{"formula": "wurtzite CoO(0001) with 5.7 bridging OH per nm² (a model of cobalt's native oxide) versus methylated amorphous SiO2 (a model of SiOCH), with 2.8 Si-CH3 and 1.4 OH per nm²", "case": "initial uptake of bis(ethylcyclopentadienyl)ruthenium after the inhibitor acetylacetone (enol) (100 Pa; a full layer wherever it stays), precursor pressure of 10 Pa", "xc": "transition-state theory on HSE06-D3(BJ)//r²SCAN+rVV10 (no better than guessing on published processes)", "remark": "r2SCAN+rVV10 missed its lab check on sticking probabilities; first steps on ideal surfaces, not a film's selectivity; one patch of a glass that a learned potential made; the slab may have a lower form; this approach missed its lab check on selectivity; uptake on SiOCH may be too high; uptake on oxidised Co is rough", "decimal log of the ratio of uptake rates on oxidized Co and on SiOCH at 250 °C": -13.3, "decimal log of the ratio of uptake rates on oxidized Co and on SiOCH at 350 °C": -11.9}